According to r2SCAN meta-GGA, an O atom (bonded to 1 In, 1 Ga and 2 Zn; 3.70 Å from the defect) at an O vacancy (charge 0; the missing O was bonded to 2 In and 2 Zn; nearest metals Zn at 1.7 Å, Zn at 1.8 Å, In at 2.4 Å, In at 2.7 Å and Zn at 2.7 Å) in amorphous oxide with a metal composition of In:Ga:Zn = 5:1:3 (remark: not checked against measurements; a learned potential made the glass; with the core hole its sign may differ) has an O 1s binding energy shift without final-state effects, relative to the O average in the defect-free film of 0.44 eV and an initial-state ΔBE(O 1s) vs. the same atom without the defect of -0.06 eV.
At the r2SCAN meta-GGA level, an O atom (bonded to 4 Zn; 3.52 Å from the defect) at interstitial H (charge -1; as a hydroxyl; nearest metals Zn at 2.4 Å, Zn at 2.5 Å, Ga at 2.8 Å, Ga at 2.9 Å and Zn at 2.9 Å) in amorphous oxide with a metal composition of In:Ga:Zn = 1:3:6 (remark: not checked against measurements; a learned potential made the glass; it may ionize in a larger cell; metals trap two of the electrons, and in HSE06 such forms are almost never as stable as charge +1; without the cell's charged background, about 0.2 eV higher per unit of positive charge; with the core hole its sign may differ) shows an O 1s binding energy shift without final-state effects, relative to the O average in the defect-free film of 0.18 eV and an initial-state ΔBE(O 1s) vs. the same atom without the defect of 0.23 eV.
According to r2SCAN meta-GGA, an O atom (bonded to 2 In and 1 Ga; 2.98 Å from the defect) at an O vacancy (charge +2; the missing O was bonded to 1 In, 1 Ga and 1 Zn; nearest metals Zn at 2.4 Å, In at 2.5 Å, Ga at 2.8 Å, Zn at 3.1 Å and Zn at 3.3 Å) in amorphous oxide with a metal composition of In:Ga:Zn = 1:3:2 (remark: not checked against measurements; a learned potential made the glass; without the cell's charged background, about 0.2 eV higher per unit of positive charge; with the core hole its sign may differ) has an O 1s binding energy shift without final-state effects, relative to the O average in the defect-free film of -0.54 eV and an initial-state ΔBE(O 1s) vs. the same atom without the defect of -0.06 eV.
According to r2SCAN meta-GGA, an O atom (neighbours Zn at 1.93 Å (which has 4 O), Zn at 2.02 Å (4 O), Zn at 2.05 Å (4 O), In at 2.26 Å (5 O); 3.93 Å from the defect) at an O vacancy holding one H (charge -1; as H on metal; the missing O was bonded to 3 In and 1 Ga; nearest metals Ga at 1.6 Å, In at 2.2 Å, In at 2.4 Å, In at 2.5 Å and Ga at 3.4 Å) in amorphous oxide with a metal composition of In:Ga:Zn = 2:1:2 (remark: not checked against measurements; a learned potential made the glass; the structure isn't a minimum in HSE06; it may ionize in a larger cell; metals trap two of the electrons, and in HSE06 such forms are almost never as stable as charge +1; without the cell's charged background, about 0.2 eV higher per unit of positive charge; with the core hole its sign may differ) has an O 1s binding energy shift without final-state effects, relative to the O average in the defect-free film of -0.56 eV and an initial-state ΔBE(O 1s) vs. the same atom without the defect of -0.46 eV.
According to r2SCAN meta-GGA, an O atom (bonded to 2 Ga and 1 Zn; 1.96 Å from the defect) at interstitial H (charge -1; as a hydroxyl; nearest metals Ga at 2.5 Å, Ga at 2.7 Å, In at 2.7 Å, Ga at 3.3 Å and Zn at 3.3 Å) in underdense amorphous InGaZnO4 of density 5.24 g/cm³ (remark: not checked against measurements; a learned potential made the glass; metals trap two of the electrons, and in HSE06 such forms are almost never as stable as charge +1; includes a lasting rearrangement of the glass; without the cell's charged background, about 0.2 eV higher per unit of positive charge; with the core hole its sign may differ) has an O 1s binding energy shift without final-state effects, relative to the O average in the defect-free film of -0.11 eV and an initial-state ΔBE(O 1s) vs. the same atom without the defect of 0.18 eV.
According to r2SCAN meta-GGA, an O atom (bonded to 2 In and 1 Ga; 3.74 Å from the defect) at interstitial H (charge -1; as H on metal; nearest metals Zn at 1.8 Å, In at 1.9 Å, In at 2.8 Å, Zn at 3.1 Å and Ga at 3.3 Å) in amorphous oxide with a metal composition of In:Ga:Zn = 3:1:2 (remark: not checked against measurements; a learned potential made the glass; usually not the lowest form at this charge; without the cell's charged background, about 0.2 eV higher per unit of positive charge; with the core hole its sign may differ) has an O 1s binding energy shift without final-state effects, relative to the O average in the defect-free film of -0.32 eV and an initial-state ΔBE(O 1s) vs. the same atom without the defect of -0.10 eV.
At the r2SCAN meta-GGA level, an O atom (neighbours Ga at 1.85 Å (which has 4 O), Ga at 1.96 Å (5 O), Zn at 2.08 Å (5 O), In at 2.19 Å (5 O)) in amorphous oxide with a metal composition of In:Ga:Zn = 1:2:1 (defect-free, quenched sample 2) (remark: not checked against measurements; a learned potential made the glass) shows an O 1s binding energy shift without final-state effects, relative to the O average in the defect-free film of 0.23 eV.
According to r2SCAN meta-GGA, an O atom (bonded to 3 In and 1 Ga; 3.65 Å from the defect) at an O vacancy holding two H (charge +2; as one H on metal and a hydroxyl; the missing O was bonded to 3 In and 1 Zn; nearest metals Zn at 1.8 Å, In at 2.1 Å, In at 2.4 Å, In at 2.4 Å and Ga at 3.8 Å) in amorphous oxide with a metal composition of In:Ga:Zn = 2:1:1 (remark: not checked against measurements; a learned potential made the glass; without the cell's charged background, about 0.2 eV higher per unit of positive charge; with the core hole its sign may differ) has an O 1s binding energy shift without final-state effects, relative to the O average in the defect-free film of 0.91 eV and an initial-state ΔBE(O 1s) vs. the same atom without the defect of 0.41 eV.
At the r2SCAN meta-GGA level, an O atom (bonded to 1 Ga and 2 Zn; 3.66 Å from the defect) at interstitial H (charge -1; as a hydroxyl; nearest metals Ga at 2.5 Å, Zn at 2.7 Å, In at 2.8 Å, Ga at 3.4 Å and Zn at 3.6 Å) in amorphous In-Ga-Zn oxide (In:Ga:Zn = 1:1:4) (remark: not checked against measurements; a learned potential made the glass; metals trap two of the electrons, and in HSE06 such forms are almost never as stable as charge +1; includes a lasting rearrangement of the glass; without the cell's charged background, about 0.2 eV higher per unit of positive charge; with the core hole its sign may differ) shows an O 1s binding energy shift without final-state effects, relative to the O average in the defect-free film of -0.18 eV and an initial-state ΔBE(O 1s) vs. the same atom without the defect of 0.08 eV.
At the r2SCAN meta-GGA level, an O atom (bonded to 1 In and 3 Zn; 3.27 Å from the defect) at an O vacancy (charge 0; the missing O was bonded to 1 In and 3 Zn; nearest metals Zn at 1.4 Å, Zn at 1.8 Å, Zn at 1.9 Å, In at 2.3 Å and Zn at 3.0 Å) in amorphous In-Zn oxide (In:Zn = 1:1) (remark: not checked against measurements; a learned potential made the glass; with the core hole its sign may differ) shows an O 1s binding energy shift without final-state effects, relative to the O average in the defect-free film of -0.02 eV and an initial-state ΔBE(O 1s) vs. the same atom without the defect of 0.12 eV.
At the r2SCAN meta-GGA level, an O atom (neighbours Ga at 1.80 Å (which has 4 O), Ga at 1.84 Å (4 O), Zn at 2.07 Å (4 O)) in amorphous oxide with a metal composition of In:Ga:Zn = 1:1:2 (defect-free, quenched sample 2) (remark: not checked against measurements; a learned potential made the glass) shows an O 1s binding energy shift without final-state effects, relative to the O average in the defect-free film of 0.20 eV.
At the r2SCAN meta-GGA level, an O atom (bonded to 3 In and 1 Ga; 3.77 Å from the defect) at interstitial H (charge +1; as a hydroxyl; nearest metals Zn at 2.5 Å, Zn at 2.6 Å, Ga at 2.7 Å, In at 2.7 Å and In at 2.9 Å) in amorphous oxide with a metal composition of In:Ga:Zn = 2:2:1 (remark: not checked against measurements; a learned potential made the glass; without the cell's charged background, about 0.2 eV higher per unit of positive charge; with the core hole its sign may differ) shows an O 1s binding energy shift without final-state effects, relative to the O average in the defect-free film of 0.27 eV and an initial-state ΔBE(O 1s) vs. the same atom without the defect of 0.28 eV.
According to r2SCAN meta-GGA, an O atom (bonded to 3 In and 1 Ga; 2.49 Å from the defect) at interstitial H (charge -1; as H on metal; nearest metals In at 1.8 Å, In at 2.1 Å, Ga at 2.9 Å, In at 3.0 Å and Ga at 3.4 Å) in amorphous In-Ga-Zn oxide (In:Ga:Zn = 2:3:1) (remark: not checked against measurements; a learned potential made the glass; usually not the lowest form at this charge; without the cell's charged background, about 0.2 eV higher per unit of positive charge; with the core hole its sign may differ) has an O 1s binding energy shift without final-state effects, relative to the O average in the defect-free film of 0.31 eV and an initial-state ΔBE(O 1s) vs. the same atom without the defect of -0.18 eV.
At the r2SCAN meta-GGA level, an O atom (neighbours Zn at 2.04 Å (which has 3 O), Zn at 2.08 Å (4 O), In at 2.19 Å (6 O), In at 2.22 Å (6 O); 2.57 Å from the defect) at an O vacancy holding one H (charge -1; as H on metal; the missing O was bonded to 2 In and 2 Zn; nearest metals Zn at 1.8 Å, Zn at 1.9 Å, In at 2.1 Å, In at 2.5 Å and Zn at 3.6 Å) in amorphous oxide with a metal composition of In:Ga:Zn = 4:2:3 (remark: not checked against measurements; a learned potential made the glass; it may ionize in a larger cell; metals trap two of the electrons, and in HSE06 such forms are almost never as stable as charge +1; without the cell's charged background, about 0.2 eV higher per unit of positive charge; with the core hole its sign may differ) shows an O 1s binding energy shift without final-state effects, relative to the O average in the defect-free film of -0.14 eV and an initial-state ΔBE(O 1s) vs. the same atom without the defect of 0.43 eV.
According to r2SCAN meta-GGA, an O atom (bonded to 3 Ga; 2.92 Å from the defect) at an O vacancy (charge 0; the missing O was bonded to 3 Ga; nearest metals Ga at 1.1 Å, Ga at 1.7 Å, Ga at 2.6 Å, Ga at 3.1 Å and Ga at 3.5 Å) in amorphous Ga2O3 (a-Ga2O3) (remark: not checked against measurements; a learned potential made the glass; with the core hole its sign may differ) has an O 1s binding energy shift without final-state effects, relative to the O average in the defect-free film of 0.41 eV and an initial-state ΔBE(O 1s) vs. the same atom without the defect of 0.20 eV.
According to r2SCAN meta-GGA, an O atom (bonded to 2 In and 2 Ga; 2.51 Å from the defect) at an O vacancy holding one H (charge -1; as H on metal; the missing O was bonded to 1 In and 3 Ga; nearest metals In at 2.0 Å, Ga at 2.1 Å, Ga at 2.2 Å, Ga at 2.4 Å and Ga at 3.2 Å) in amorphous In-Ga-O with In:Ga = 1:2 (remark: not checked against measurements; a learned potential made the glass; metals trap two of the electrons, and in HSE06 such forms are almost never as stable as charge +1; without the cell's charged background, about 0.2 eV higher per unit of positive charge; with the core hole its sign may differ) has an O 1s binding energy shift without final-state effects, relative to the O average in the defect-free film of 0.62 eV and an initial-state ΔBE(O 1s) vs. the same atom without the defect of 0.36 eV.